With HSE06 hybrid DFT, we obtain for HfZrIr$_2$W$_2$ (#44) (remark: doubtful: the cell and its end members may not have kept one structure) a mixing energy relative to HfZrW$_4$ and HfZrIr$_4$ in the F$\bar{4}$3m structure of -80.07 meV atom⁻¹.
Calculations on HfZrIrW$_3$ (#160) with r2SCAN+D3(BJ) (remark: doubtful: the cell and its end members may not have kept one structure) yield a mixing energy relative to HfZrW$_4$ and HfZrIr$_4$ in the F$\bar{4}$3m structure of -12.52 meV atom⁻¹.